First-principles data

| Crystal | Space group | Case | Theory | Remark | Result |
|---|---|---|---|---|---|
| NiVSi(110) surface | F4̄3m, cubic | 7.8 Å slab | GGA-PBE | - | WF 4.76 eV |
| Au5Sn | R32 | neutral Sn vacancy, 24-atom cell | GGA-PBE | doubtful: the k-mesh, or the interpolation on it, may be too coarse | electronic density of states near the Fermi level (within about 0.4 eV) 0.346 states/eV per atom |